DFT results

* aqueous cleavage of the Si-O bond of Si(OH)2F-OSiH3 (a cluster model of SiO2) by water (helped by acetic acid), 3 added explicit waters, c(etchant) = 1 mol/L, along the associative path: LC-ωPBE-D3(BJ)/SMD//B3LYP-D4 (remark: this method missed its lab check; the change with temperature is unreliable) per-bond log10 TST rate (rate in s⁻¹) for 1 M etchant at T = 80 °C 2.8
* P-site-doped InP (F-43m) with 7.3×10²⁰ S atoms per cm³ (3.7% of that sublattice), ordered neutral dopants, r2SCAN+rVV10 lattice parameters of the pristine host, spin-orbit coupling neglected: LAK on r2SCAN geometries (remark: not checked against measurements; the sampled k-points may miss some valleys) E_F − E_CBM of the pure host at equal electron concentration with a homogeneous compensating background charge 0.838 eV
* amorphous InGaZnO4 cooled from the melt at 3 K/ps, O atom (bonded to 2 In, 1 Ga and 1 Zn; 3.20 Å from the defect) at an O vacancy holding one H (charge +1; as H on metal; the missing O was bonded to 1 Ga and 2 Zn; nearest metals Ga at 1.5 Å, Zn at 2.0 Å, Zn at 2.6 Å, Ga at 2.9 Å and Ga at 2.9 Å): DFT (r2SCAN) (remark: not checked against measurements; a learned potential made the glass; includes a lasting rearrangement of the glass; without the cell's charged background, about 0.2 eV higher per unit of positive charge; with the core hole its sign may differ) initial-state chemical shift of the O 1s binding energy from its mean in the defect-free film 0.58 eV, O 1s binding energy shift in the initial-state approximation, relative to the same atom without the defect 0.10 eV
* h-boron nitride (space group P6_3/mmc), Gd_B center, chemical potentials referenced to the elemental phases: r2SCAN+rVV10 with HSE06 band edges (remark: not converged with the cell's size; the guest's 4f shell is frozen; not checked against measurements) energy of defect formation with the Fermi level at the gap centre 3.52 eV, most stable charge state with the Fermi level at midgap 0.00 e
* missing oxygen atom in amorphous In-Ga-Zn oxide with In, Ga and Zn in the atomic ratio 3:1:1, O site with 3 In + 1 Zn neighbours, averaged over 3 sites, E_F = CBM, ½O2 reference: hybrid DFT (HSE06) (remark: a learned potential made the glass; not checked against measurements) formation energy at charge +2 3.07 eV
* gas-phase reaction ZrCp(NMe2)3 + H2O → Zr(NMe2)3(OH) + CpH: r2SCAN-D4//PBE0-D3(BJ) (remark: not checked against measurements; the barrier from the reactants' complex may be much higher) ΔH‡ (298 K), one step, relative to separated reactants 54.6 kJ/mol
* 4H-silicon carbide, O_C–O_i, 4H polytype, charge +2, Cs symmetry, atom: the defect's O nearest to C, with 1 C and 1 Si as neighbours: DFT (r2SCAN) largest eigenvalue of the on-site force-constant matrix (all other atoms held fixed) 58.9 eV/Å², intermediate principal value of the onsite force-constant tensor Φ_ii (all other atoms clamped) 17.1 eV/Å², minimum principal value of the onsite force-constant tensor Φ_ii (all other atoms clamped) 4.83 eV/Å²
* amorphous oxide with a metal composition of In:Ga:Zn = 2:2:1, Ga atom (bonded to 4 O; 3.04 Å from the defect) at interstitial H (charge -1; as H on metal; nearest metals Ga at 1.8 Å, In at 2.0 Å, In at 2.7 Å, In at 3.0 Å and Ga at 3.0 Å): DFT (r2SCAN) (remark: not checked against measurements; a learned potential made the glass; usually not the lowest form at this charge; without the cell's charged background, about 0.2 eV higher per unit of positive charge; with the core hole its sign may differ) initial-state chemical shift of the Ga 1s binding energy from its mean in the defect-free film 0.11 eV, Ga 1s binding energy shift in the initial-state approximation, relative to the same atom without the defect 0.01 eV
* two H at a single O vacancy site in amorphous In Ga Zn oxide with In, Ga and Zn in the atomic ratio 1:1:2: HSE06 (relaxed in HSE06) (remark: a learned potential made the glass; not checked against measurements; in r2SCAN it would probably ionise first at some sites) σ of the lowest single-hop E_m over sites (H transfer from metal to metal, charge 0) 0.39 eV, std. dev. over sites of the lowest activation energy E_a for forming H2 from two metal–hydrogen bonds in one step (charge 0) 0.36 eV, standard deviation over sites of the lowest single-jump migration barrier (two metal–H to one metal–H plus OH, charge 0) 0.45 eV
* ScSi (space group Cmcm), 0.2 at.% excess Si: RPBE + transition-state theory with r2SCAN vibrations (remark: the same calculation in r2SCAN missed its lab check on diffusion in compounds; a lower path may exist) activation energy for net-transport (non-tracer) diffusion of Si along the c axis at 300 °C 2.00 eV, log₁₀ of the c-axis Si diffusivity for net mass transport (not the tracer diffusivity) in cm²/s at 100 °C -33.1, log₁₀ of the c-axis Si diffusivity for net mass transport (not the tracer diffusivity) in cm²/s at 300 °C -23.7, log₁₀ of the c-axis Si diffusivity for net mass transport (not the tracer diffusivity) in cm²/s at 400 °C -21.1
* CH3 adlayer on Si-terminated NiSi2(111), simulation cell of 1.15 nm² in the surface plane: r2SCAN+rVV10//rev-vdW-DF2 (remark: not checked against measurements; may be far too high, as forms that rebuild the surface were set aside) mean adsorption energy per adsorbate at 10.4 per nm² (negative values mean binding) -1.94 eV
* amorphous Ga2O3, Ga atom (bonded to 5 O at 1.88 to 2.00 Å), defect-free, quenched sample 4: HSE06 on r2SCAN geometries (remark: such values missed their lab check; a learned potential made the glass) ⁷¹Ga quadrupolar coupling constant C_Q 17.6 MHz
* cubic boron phosphide, Mg_i center: DFT (r2SCAN) magnesium Bader net charge at a total defect charge of +2 1.65 e, magnesium Bader net charge at a total defect charge of +1 1.64 e
* N occupying the oxygen site in amorphous 1:3:2 In-Ga-Zn oxide, O site, original bond lengths 1.87 Å (Ga), 2.07 Å (In), 2.07 Å (In), Fermi energy at the CBM, relative to ½N2 and ½O2: HISS (remark: a learned potential made the glass; not checked against measurements, and a related check on crystals missed; a single hole may be bound too weakly; one site in one model) formation energy at charge 0 4.69 eV
* sinoite (disilicon dinitride oxide), Al_Si–H_i, charge +1, spin 1/2, about C1 symmetry, nucleus: N with 2 Si at 1.77 Å and 1 Al at 1.88 Å, with the most spin: hybrid DFT (HSE06) ¹⁴N Fermi contact hyperfine constant 23.7 MHz, ¹⁴N anisotropic hyperfine constant b (A∥ = a + 2b) 35.8 MHz, ¹⁴N quadrupole coupling constant e²qQ/h 4.56 MHz, η 0.35, site spin magnetisation (Voronoi-cell integration) 0.758 electrons, spin-up minus spin-down s occupation in the atom's PAW sphere 0.018 electrons
* Hf0.75Zr0.25O2:La (Pca2₁, 12.5% cation-site substitution, 3.12% of O sites vacant for charge balance), zero stress, single Hf21Zr7La4O62 SQS, single domain, axis 1 ∥ long axis, axis 3 ∥ P (fluorite reference): DFT (r2SCAN) (remark: not checked against measurements; uncertain, as one strain is very soft) d31 -27.2 pm/V, d32 -10.0 pm/V, d15 20.5 pm/V, d24 20.6 pm/V
* gaseous SnH2Me2, name: dihydridodimethyltin: ωB97M-V//ωB97X-D3(BJ) (remark: not checked against measurements; the ion is at best metastable) adiabatic electron affinity E_ea -0.73 eV, vertical detachment energy of the anion 0.64 eV
* reactant complex of the gas-phase abstraction Ru(cymene)(chd) + H → Ru(cyclo[C(CH(CH3)2)CHCHC(CH2)CHCH])(chd) + H2, doublet; chd: 1,3-cyclohexadiene, cymene: p-cymene: ωB97X-D3(BJ) entropy with respect to the infinitely separated reactants (298 K, 1 bar) -66.2 J/(mol K), Hirshfeld charge of the first reactant fragment -0.02 e, spin density summed over the first reactant's atoms 0.03
* surface reaction HCO_ads → CH_ads + O_ads on CoSi2(110), Co/Si termination: harmonic transition-state theory on rev-vdW-DF2 (remark: this method missed its lab check on barriers) log10(k_f/s⁻¹) at 200 °C 8.7, log10(k_f/s⁻¹) at 300 °C 9.4, log10(k_f/s⁻¹) at 400 °C 9.9, lg(k_rev/s⁻¹) at 300 °C, site-normalised, unit coverages -3.8
* tantalum (space group Im-3m), off-center Cl on the Ta site: DFT (r2SCAN) (remark: not checked against measurements) formation energy relative to the most stable Cl site 0.16 eV
* gas-phase OH⁺ formation via e⁻ + GeCl(OH)3 → GeCl(OH)2 + OH⁺ + 2e⁻: r2SCAN-D4//ωB97X-D3(BJ) (remark: not checked against measurements) thermochemical threshold at 0 K 17.12 eV
* a free-standing (001) film of 6 cation layers cut from polar orthorhombic (Pca21) HfO2, polar axis c, with 2 HCl taken up on each face per 26 Å² cell, faces named by its polarization as cut: LDA on r2SCAN+rVV10 geometries (remark: not checked against measurements) E(parent bulk) − E(monoclinic P21/c bulk) 48.6 meV per cation
* α-alumina (space group R-3c), F_O–Ga_Al, charge +1, atom: O with 3 Al at 1.88 to 1.98 Å and 1 Ga at 1.89 Å, 1.9 Å from the defect: HSE06 ΔSCF on r2SCAN geometries (remark: such values missed their lab check) change in oxygen 1s binding energy from its perfect-crystal value 0.67 eV
* wurtzite Al0.67Sc0.33N doped with 8.33% Y on the cation sites, +3% biaxially strained (0001) film, disorder represented by a single Al28Sc16Y4N48 SQS, concerted polarization flip through the flat-layered hexagonal structure: DFT (r2SCAN) (remark: the same calculation in r2SCAN+rVV10 missed its lab check; real films switch at far lower fields) homogeneous-switching coercive field from the path's steepest slope, forward 11.0 MV/cm, intrinsic E_c from the steepest slope of the path (backward) 11.2 MV/cm
* gas-phase dissociative electron attachment e⁻ + GaCl2(SMe) → GaCl2⁻ + SMe: CCSD(T)//ωB97X-D3(BJ) (remark: not checked against measurements) thermochemical threshold at 0 K 0.24 eV
* aluminum nitride, As_N center, neutral charge state, isotropic average: HSE06 (partly with r2SCAN force constants) + T-matrix and Boltzmann transport (remark: the same calculation in r2SCAN missed its lab check) lattice heat conductivity for 1 × 10¹⁷ defects per cubic centimetre at 300 K 338 W/m-K, κ_ph (T = 300 K, n_def = 1 × 10¹⁸ cm⁻³) 325 W/m-K, phonon thermal conductivity at 300 K and a defect density of 1 × 10¹⁹ cm⁻³ 262 W/m-K, lattice thermal conductivity κ_L (300 K, 1e20 defects/cm³) 133 W/m-K, κ_L at 300 K with 1 × 10²¹ defects/cm³ 43.7 W/m-K
* gaseous Ga(SiH3)3⁺, doublet, cation of: tris(silyl)gallium: ωB97X-D3(BJ) ZPVE 2.029 eV
* tantalum nitride (space group Fm-3m), tensile loading in the [100] direction, uniaxial stress state: DFT (PBEsol) (remark: not checked against measurements; in r2SCAN the structure is unstable, or nearly so, even before it's strained; earlier instabilities weren't tested) ε_eng at peak tensile stress 12.5 %
* α-SnO (space group P4/nmm), Ge on Sn's site, in the growth that favours it most, with chemical potentials relative to the elements of 0 eV for Ge and 0 eV for Sn: r2SCAN+rVV10 with HSE06 band edges (remark: an unsure finite-size correction; not checked against measurements) defect formation energy ΔH_D,q (q = 0, E_F = E_V) 0.66 eV, energy of defect formation with the Fermi level at the gap centre 0.66 eV
* cyclo[CCCCH(O)CHCH](ads) on Mo(321): rev-vdW-DF2 q_ads (Bader) -2.59 e, Δφ on adsorption at 1.11 nm² per adsorbate -0.26 eV, highest harmonic vibrational frequency of the adsorbate 3033 cm^-1
* Hf0.5Zr0.5O2:Sr (Pca2₁, 3.12% cation-site substitution, 1.56% of O sites vacant for charge balance), (001) film, +2% biaxial strain, one Zr16Hf15SrO63 SQS: r2SCAN+rVV10 average effective coordination number of Sr 6.4, mean interatomic distance from Sr to its bonded neighbors 2.462 angstrom, average effective coordination number of Hf 6.5, mean interatomic distance from Hf to its bonded neighbors 2.139 angstrom, average effective coordination number of Zr 6.5, mean interatomic distance from Zr to its bonded neighbors 2.154 angstrom
* the transition state of the gas-phase ligand exchange TaI5 + SiH2Cl2 → TaHI4 + SiHCl2I, singlet path: ωB97X-D3(BJ) d(Ta–I) of the breaking bond 2.83 angstrom, MBO(Ta–I) for the breaking bond 0.67, d(Si–H) of the breaking bond 1.64 angstrom, MBO(Si–H) for the breaking bond 0.42, forming Ta–H bond length 1.85 angstrom, MBO of the forming Ta–H bond 0.43